[r2SCAN] β-PbO, sheet, 3 monolayers: ionization potential (IP) = 4.90 eV